DFT results

With HSE12s, we obtain for AuNiO2 (space group P63/mmc) (on the lattice of AuRhO2) a density of states within about 0.2 eV of the Fermi energy of 0.357 states/eV per atom, a spin polarization near the Fermi level of 58.74 % and a maximum atom-resolved spin moment of 1.703 Bohr magnetons. With LAK, we obtain for V3TiCN3 (space group Pm-3m, No. 221) a density of states within about 0.2 eV of the Fermi energy of 0.709 states/eV per atom. With r²SCAN, we obtain for NiCoP (space group P4/nmm, No. 129) a density of states within about 0.2 eV of the Fermi energy of 0.236 states/eV per atom. With r²SCAN, we obtain for Ta2V2CN3 (space group P3m1) a density of states within about 0.2 eV of the Fermi energy of 0.409 states/eV per atom. Calculations on SnPtZr (space group P-62m, No. 189) with HSE (remark: doubtful: the average over energy may be far from the value at the Fermi level itself, and can even change the other way) yield a density of states within about 0.2 eV of the Fermi energy of 0.444 states/eV per atom. Calculations on MoS2 (space group R-3m, No. 166) with vdW-DF yield a density of states within about 0.2 eV of the Fermi energy of 0.511 states/eV per atom and a mean Fermi velocity ⟨v_F⟩ of 3.298 10⁵ m/s. With r²SCAN, we obtain for MgTa2Sn (space group P4/mmm) a density of states within about 0.2 eV of the Fermi energy of 0.387 states/eV per atom, a mean Fermi velocity ⟨v_F⟩ of 4.865 10⁵ m/s, a polarization-averaged intraband plasma energy of 4.522 eV, a basal-plane Drude plasma energy ħω_p of 4.034 eV, an ω_p ∥ c of 5.365 eV and a directionally averaged resistivity–mean free path product of 17.03 10⁻¹⁶ Ω m². Calculations on CuSrAsF (space group P4/nmm, No. 129) with PBEsol+D3(BJ) yield a density of states within about 0.2 eV of the Fermi energy of 0.379 states/eV per atom.